PbAl2SnO6 in R3, neutral Sn vacancy, 40-atom cell, from the pure elements; PET-OMat-S (machine-learned potential); formation energy: 4.86 eV
CaKCO3F in P-6m2, neutral interstitial Ca, 28-atom simulation cell, with respect to the elemental phases; vdW-DF-cx; formation energy: 0.83 eV
MgH4ZnO4, neutral O vacancy (3-fold site) in a sheet, 20-atom cell, from the pure elements; rSCAN (remark: doubtful: it includes the strain energy of another functional's geometry); formation energy: 4.04 eV
VTiHf2O8 in Pm, neutral missing Hf atom (site 2 of 2), 24-atom simulation cell, with respect to the elemental phases; PBE; formation energy: 12.61 eV
AlGaScN3 in P3m1, neutral Ga antisite on the Sc site, 24-atom simulation cell, with respect to the elemental phases; PBE; formation energy: 3.67 eV
Ga2PAs in C2, neutral missing Ga atom (next to 2 As and 2 P), 36-atom simulation cell, with respect to the elemental phases; r2SCAN (remark: doubtful: it includes the strain energy of another functional's geometry); formation energy: 4.26 eV
C in R-3m, neutral monovacancy (site 1 of 2), 36-atom simulation cell, with respect to the elemental phases; rev-vdW-DF2; formation energy: 7.84 eV
Zn5S3Se2 in Cm, neutral missing Se atom (site 2 of 2), 30-atom simulation cell, with respect to the elemental phases; SevenNet-l3i5 (machine-learned potential); formation energy: 3.41 eV